Simulation summary

Crystal  Space group  Case  Functional  Result
Cd3S2Te  P63mc  (10-10) surface, 3.7 Å film  r²SCAN+rVV10  surface energy 0.36 J/m2
Co1 Si1 Zr1  Pnma, #62  (001) surface, 14.1 Å thick film  r²SCAN+SOC  density of states N(E) averaged over approximately E_F ± 0.2 eV 0.776 states/eV per atom
O5 Pb2 S1  C2/m, #12  -  GGA-PBEsol  CBM effective mass 0.57 m_0
In1 Zr5  Cmmm, #65  -  vdW-DF  density of states N(E) averaged over approximately E_F ± 0.2 eV 1.178 states/eV per atom